Calculated properties

The reaction O-[C5H13O2Si]* + Ru(EtCp)(dmpd) → O-Ru(EtCp)* + [C5H13O2Si]dmpd (Ru(EtCp)(dmpd) = (2,4-dimethylpentadienyl)(ethylcyclopentadienyl)ruthenium) at a full inhibitor layer of trimethoxy(propyl)silane (bound by Si(nPr)(OMe)3 + H* → SiC5H13O2* + CH4O; 2.8 per nm²), less one molecule per cell, on amorphous SiO₂ with 4.1 OH/nm² (1.45 nm² cell) was studied in optB88-vdW//r²SCAN+rVV10 (remark: not checked against measurements; a higher saddle may lie on the way; from a constrained structure, not a true saddle; one patch of a glass that a learned potential made; the slab has a lower form), where its transition-state energy (relative to the separated reactants) equals 1.79 eV and its activation barrier (from the adsorbed state) equals 3.02 eV.